crystal	case	theory	remark	result
amine-functionalized monoclinic HfO2(001) bearing 3.8 bridging NH2 and 3.8 bridging OH groups per square nanometer	Mo atom (in ClMoO2; bonded to 2 O and Cl, and to N and O of the surface) of the adsorbed product of the step N-H* + MoO2Cl2 → N-MoO2Cl* + HCl, surface coverage 0.95 nm⁻²	HSE06 ΔSCF on r2SCAN+rVV10 geometries	its lab check passed, but had no case like this; the surface is metastable, as it has a lower form; its calibration, in a metal, may not carry over; the product may have lower forms; less sure, as electrons probably drifted into a level that the hole pulls down; functionals disagree widely; less sure for a transition metal in a compound	core-level Mo 3d5/2 binding energy (from the vacuum level of the adsorbate-free surface, calibrated to one measured line) 237.26 eV
bare Mo(110) surface	surface Mo atom (bonded to 10 Mo, and to 2 C and Mg of the adsorbate; 0.1 Å above the adsorbate-free surface's top heavy atom; one of 2 alike) beside intact adsorbed MgCp2, surface coverage 0.89 nm⁻²	PBEsol ΔSCF on r2SCAN+rVV10 geometries	its lab check passed, but had no case like this; partly dissociated, with a bond stretched by over 18%	core-level Mo 3d5/2 binding energy (from the Fermi level, calibrated to one measured line) 227.80 eV; core-level Mo 3d5/2 binding-energy shift (relative to the substrate's own line) -0.10 eV